DFT results

* In₄SnTe₅ (space group I4/mmm, no. 139): GGA-PBEsol minimum optical phonon frequency ω_min at the Γ point (imaginary modes negative) 24.66 cm^-1